When a (110) slab of tetragonal CuAg2Co (space group P4mm, #99) (7.7-Å-thick slab) is calculated with GGA-PBEsol, the net spin moment is 0.42 μB/atom.
We ran rev-vdW-DF2 on a freestanding sheet of orthorhombic ordered Sn0.5Ge0.5Se0.5Te0.5 (space group Pmc21, #26) (4 layers thick) (remark: doubtful) and found that its ionization potential is 4.38 eV.
We ran GGA-PBE on the neutral point defect V_Ti in CsCl-type TiFe (32-site supercell, μ_Ti at the Ti-rich limit) (remark: doubtful: it includes the strain energy of another functional's geometry) and found that its E_form is 3.62 eV.
When HgPb2SnS4 (space group P2/m) is calculated with AM05, the density of states within about 0.4 eV of the Fermi energy is 0.173 states/eV per atom.
When tetragonal cobalt disilicide (CoSi2) (space group P4/mmm, #123) is calculated with GGA-PBEsol, the net spin moment is 0.03 μB/atom.
We ran WC on monoclinic ZnBeO2 (space group Cm, #8) and found that its theoretical energy gap is 2.56 eV.
When a (111) slab of cubic ZnAl3 (space group Pm-3m, #221) (7.0-Å-thick slab) is calculated with DFT-LDA (remark: doubtful), the density of states within about 0.2 eV of the Fermi energy is 0.444 states/eV per atom.
We ran MACE-MPA-0 (machine-learned potential) on rhombohedral ordered Mg0.5Zn0.5Te0.75Se0.25 (space group R3m, #160) and found that its elastic stiffness c44 is 14.27 GPa, its ω_max(Γ) of the simulation cell is 286.3 cm-1, its isotropic Poisson ratio (VRH) is 0.323, its polycrystalline longitudinal elastic wave velocity vl is 3.820 km s⁻¹, its polycrystalline shear wave velocity is 1.954 km s⁻¹ and its Debye temperature from elastic constants is 208.2 K.
When the neutral point defect V_Ti (site 3 of 3) in monoclinic Ti5TlSe8 (space group C2/m, #12) (28-atom cell, μi = μi(pure element)) is calculated with MACE-MPA-0 (machine-learned potential), the E_form is 2.14 eV.
We ran PET-OMAD-S (machine-learned potential) on a (10-10) slab of wurtzite aluminum nitride (space group P63mc, #186) (8.1-Å-thick slab) and found that its surface energy per unit area is 2.23 J m-2.
When a (10-10)-oriented film of Sn2CdAu (roughly 12 angstroms thick, using the ordered phase's crystallographic axes, outermost tin atoms replaced by germanium) is calculated with GGA-PBEsol, the average nearest-neighbor distance is 2.741 Å, the out-of-plane distance between the outermost atoms is 9.477 Å and the shortest interatomic distance between a substituted site and the remainder of the film is 2.613 Å.
We ran GGA-PBEsol on a (110) slab of rock-salt hafnium nitride (space group Fm-3m, #225) (6.4-Å-thick slab) (remark: doubtful) and found that its density of states within about 0.2 eV of the Fermi energy is 0.396 states/eV per atom.